With r²SCAN, we obtain for Hf2PtNiSi4 (space group Pm) (+0.75% biaxial strain in the (001) plane) a volume of 14.8 Å^3/atom.